compound; system; theory; shortest H_ads–Pt_surf bond distance [Å]
atomic H adsorbed on clean Pt(111); coverage 0.94 per nm²; rev-vdW-DF2; 1.87